Simulation summary

* Pt5Ag3 in Cm, Fe substituting for Pt (site 1 of 3), 1 in 20: GAM DOS near E_F (about ±0.4 eV) 0.760 states/eV per atom, spin polarization near E_F -8.23 %, net μ_spin per cell 4.375 μB, largest single-site spin moment (m_max) 3.366 μB
* CaLaCo4P4 in P4/mmm, neutral B interstitial, 40-atom cell: r2SCAN+rVV10 DOS near E_F (about ±0.4 eV) 0.490 states/eV per atom, spin polarization near E_F 12.35 %, net μ_spin per cell 11.46 μB, largest single-site spin moment (m_max) 0.758 μB
* tetragonal Ba2Ag4Zn3Ga in P-4m2, neutral Ag vacancy defect (site 2 of 3), 30-atom supercell: vdW-DF2 DOS near E_F (about ±0.4 eV) 0.542 states/eV per atom
* monoclinic Hf3Cu2Al7 in C2/m: HSE06 DOS near E_F (about ±0.4 eV) 0.287 states/eV per atom
* Sc15TaPt4Pd8Zn4 in R3m: HSE06 DOS near E_F (about ±0.4 eV) 0.531 states/eV per atom
* tetragonal Ti2MnPt2PdAl2 in P-4m2, neutral Al vacancy defect, 32-atom supercell: BEEF-vdW DOS near E_F (about ±0.4 eV) 0.561 states/eV per atom
* cubic ZnIn2 in Fm-3m, Sn-on-In substitution, 1/16 substitution: r²SCAN (remark: doubtful) DOS near E_F (about ±0.4 eV) 0.299 states/eV per atom
* orthorhombic NiPtAl in Pnma: PBEsol DOS near E_F (about ±0.4 eV) 0.565 states/eV per atom, energy of mixing ΔE_mix (reference states: Ni2Al and Pt2Al, both in space group Pnma) -44.10 meV atom⁻¹
* cubic ZrPdNiSn in F-43m, neutral Zr vacancy defect, 32-atom supercell: MS-PBEl DOS near E_F (about ±0.4 eV) 0.528 states/eV per atom
* MgHfZn2 in Fm-3m, Ga substituting for Zn, 1 in 16: PBEsol DOS near E_F (about ±0.4 eV) 0.378 states/eV per atom
* tetragonal CaCuBN in P4/nmm: rev-vdW-DF2 DOS near E_F (about ±0.4 eV) 0.260 states/eV per atom
* Ti6Rh7Al16 in Fm-3m: optB88-vdW DOS near E_F (about ±0.4 eV) 0.556 states/eV per atom